Computed values

Heusler Pd2ZrAl (space group Fm-3m), geometry optimized at the r²SCAN level; r²SCAN + Boltzmann transport with a constant mean free path (remark: this method missed its lab check; the lattice has imaginary phonons at 295 K in one or more functionals; the bands' parts of the mean Hall coefficient nearly cancel, so unequal scattering could change even its sign); apparent charge-carrier density from the modulus of the mean Hall constant at 295 K 98.2 ×10²² cm⁻³; μH/λ at 295 K (mean free path λ in nm) 0.0573 cm² V⁻¹ s⁻¹
clean ruthenium (0001) surface, reaction HfCp(NMe2)3 → C11H22HfN3* + H* (by C-H scission; HfCp(NMe2)3 = (cyclopentadienyl)tris(dimethylamido)hafnium) at a full inhibitor layer of butanoic acid (bound by nPrCOOH → C4H7O2* + ½ H2; 6.3 per nm²), 1.57 nm² slab cell, gas phase at 10 Pa; transition-state theory on r²SCAN+rVV10 (remark: not checked against measurements; a surface atom is drawn up, over an unknown barrier; from a constrained structure, not a true saddle; with estimated vibrations); log10 of the prefactor of the reaction from the adsorbed state in s⁻¹ at 250 °C 8.4; log10 of the forward rate constant from the adsorbed state (s⁻¹) at 250 °C -69.0
aqueous-phase oxidative attack of H2O2 on the Ge–Ge bond of a GeH(GeH3)F-GeH3 cluster representing germanium, 3 additional explicit water molecules, 1 M etchant, single-step oxidation, alternative to the lowest pathway found; ωB97M-V/C-PCM//B3LYP-D4 (remark: this method missed its lab check; ωB97M-V's barriers for Ge and SiGe are far above those from measured etch rates); free energy of activation ΔG_act (25 °C, max. rise from reactants or any prior minimum) 137.3 kJ/mol
tetragonal (P42/nmc) Hf0.5Zr0.5O2 with Sr on 3.12% of the cation sites and compensating vacancies on 1.56% of the O sites, clamped to the polar phase's (111) plane at +1% biaxial strain, in its own lowest orientation, one quasi-random Zr16Hf15SrO63 cell; r²SCAN+rVV10 (remark: the tetragonal cell is distorted, and is tetragonal only on average); average AIM (Bader) charge of Sr 1.60 e; average AIM (Bader) charge of Hf 2.73 e; average AIM (Bader) charge of Zr 2.69 e; average AIM (Bader) charge of O -1.36 e
reaction of Ir(CH2CHCH2)* with O* forming Ir* and CH2CH(CH2)O* on Ir(111); rev-vdW-DF2 (remark: this method missed its lab check; the saddle is only one stage's, and another may be higher; DFT didn't follow the whole path); transition-state energy relative to the separately adsorbed reactants 1.69 eV
Mo_6 on H-terminated α-cristobalite SiO2(101) (Si-H density 4.9 nm⁻²); r²SCAN+rVV10 (remark: this method missed its lab check; reactions weren't searched for, so a lower one may exist); relative energy of the surface-bond-cleaving geometry versus the lowest-lying intact geometry -3.39 eV
amorphous In-Ga-Zn-O (In:Ga:Zn = 5:1:6), O atom (bonded to 2 In and 2 Zn; 3.21 Å from the defect) at interstitial H (charge +1; as a hydroxyl; nearest metals Zn at 2.6 Å, Ga at 2.7 Å, Zn at 2.8 Å, Zn at 2.8 Å and In at 2.9 Å); r2SCAN (remark: not checked against measurements; a learned potential made the glass; without the cell's charged background, about 0.2 eV higher per unit of positive charge; with the core hole its sign may differ); initial-state oxygen 1s core-electron binding energy minus its mean value in the film without defects 0.31 eV; initial-state O 1s core-level binding energy shift relative to the same atom in the defect-free structure 0.03 eV
adsorbate-free Cu(111), C atom (bonded to H and 2 C, and to Cu of the surface; one of 4 alike) of intact adsorbed CpH, 1.14 nm⁻² coverage; r²SCAN on r²SCAN+rVV10 geometries; C Bader charge (ground state) -0.14 e; Bader atomic charge q(C) in the core-hole final state, hole charge counted -1.21 e; change in adsorbate Bader electron population from the ground state to the core-hole state (overestimates electron transfer) 0.88; peak-to-peak variation of the initial-state carbon 1s shift among like atoms 0.23 eV
BHOC(CH3)(CHC(CH3)(O))* on Rh(111); optB88-vdW//rev-vdW-DF2 (remark: the same calculation in rev-vdW-DF2 missed its lab check); formation energy referenced to gas-phase BH3, H2O, CH4 and H2 1.61 eV
clean Si0.75Ge0.25(001)-2×1, reaction Si2H6(g) → Si2H5* + H* (dissociative adsorption) at the two atoms of one dimer (bare Si and bare Si), 2.41 nm² cell; HSE06-D3(BJ)//r²SCAN+rVV10 (remark: not checked against measurements; one random arrangement of the alloy); precursor-state adsorption energy before reaction (negative = bound) -0.82 eV; E_rxn (product vs. separated reactants) -2.62 eV
free pair of neutral oxygen and lanthanum atoms, different orbitals for different spins, lowest state found; scalar-relativistic r²SCAN (remark: the basis may hold a barely bound electron too tightly); net number of unpaired spins at a separation of 0.35 Å 1
tetragonal rutile tin dioxide, Au substituting for Sn, defect charge of +1; r2SCAN (remark: such values missed their lab check); oxygen 1s initial-state chemical shift in binding energy, referenced to the perfect lattice and averaged over the 2 atoms in the lower-valued of 2 distinct sets lying 2.0 Å from the centre of the defect 1.09 eV; initial-state ΔEB(O 1s) w.r.t. perfect crystal (avg. of 4 atoms at r = 2.0 Å from defect center, higher-valued of 2 site types at this r) 1.18 eV; O 1s ΔBE (initial state, defective minus perfect crystal, 4-atom average at 3.6 Å from the defect center) 0.33 eV; O 1s ΔBE (initial state, defective minus perfect crystal, 2-atom average at 4.6 Å from the defect center) 0.40 eV